Calculated properties

With r²SCAN, we obtain for Ca4OCl6 (space group P63mc) a hole mass (in the ab plane) of 8.7 m_e and a hole mass (along c) of 7.9 m_e.

With r²SCAN, we obtain for Sr2CaMoO6 (space group C2/m) a hole mass (at 12° from [10−1]) of 2.1 m_e, a hole mass (at 22° from [101]) of 5.7 m_e and a hole mass (along b) of 5.7 m_e.

Calculations on GeV2O6 (space group P-1) with r2SCAN+U yield a hole mass (at 34° from the normal to the bc plane) of 1.6 m_e, a hole mass (at 21° from b) of 3.4 m_e and a hole mass (at 42° from c) of 18 m_e.

Calculations on LiPSe2 (space group Cc) with r²SCAN yield a hole mass (along b) of 0.64 m_e, a hole mass (at 8° from c) of 0.84 m_e and a hole mass (at 8° from the normal to the bc plane) of 1.1 m_e.

Calculations on the potassium thallium bromide KTl3Br4 (space group Cmmm) with r2SCAN+rVV10 yield a hole mass (along c) of 0.41 m_e, a hole mass (along b) of 0.42 m_e and a hole mass (along a) of 0.42 m_e.

Calculations on Mn2O3(OH) (space group Pmc21) with r2SCAN+U yield a hole mass (along b) of 2.7 m_e, a hole mass (along a) of 3.0 m_e and a hole mass (along c) of 27 m_e.

With r²SCAN, we obtain for the potassium uranium oxide K2U7O22 (space group Pbam) a hole mass (along a) of 3.4 m_e and a hole mass (along b) of 7.7 m_e.

Calculations on the cesium silver calcium bromide Cs2AgCaBr5 (space group Cmc21) with r2SCAN+rVV10 yield a hole mass (along a) of 1.3 m_e and a hole mass (along c) of 2.6 m_e.

Calculations on the cesium copper chromium sulfide Cs2Cu2CrS4 (space group P42/mcm) with r²SCAN yield a hole mass (in the ab plane) of 0.82 m_e and a hole mass (along c) of 15 m_e.

With r2SCAN+rVV10, we obtain for Cs3SiS3 (space group C2/m) a hole mass (along b) of 1.5 m_e, a hole mass (at 5° from the normal to the ab plane) of 1.6 m_e and a hole mass (at 5° from a) of 3.5 m_e.

With r²SCAN, we obtain for CsPuO2(CO3) (space group P63/mmc) a hole mass (in the ab plane) of 29 m_e.

With r²SCAN, we obtain for NaInP2S7 (space group C2) a hole mass (along b) of 0.77 m_e, a hole mass (at 2° from [101]) of 0.89 m_e and a hole mass (at 20° from [10−1]) of 9.6 m_e.

With r2SCAN+rVV10, we obtain for C11H11CaNO7 (space group P-1) a hole mass (at 14° from [1−10]) of 38 m_e.

Calculations on the barium zinc selenide BaZnSe2 (space group P42/m) with r2SCAN+rVV10 yield a hole mass (in the ab plane) of 0.66 m_e and a hole mass (along c) of 1.3 m_e.

With r2SCAN+rVV10, we obtain for the cadmium beryllium bromide CdBeBr4 (space group P-42c) a hole mass (in the ab plane) of 4.5 m_e and a hole mass (along c) of 2.9 m_e.

Calculations on Ni2FeTaO6 (space group R3) with r2SCAN+U yield a hole mass (in the ab plane) of 4.0 m_e and a hole mass (along c) of 40 m_e.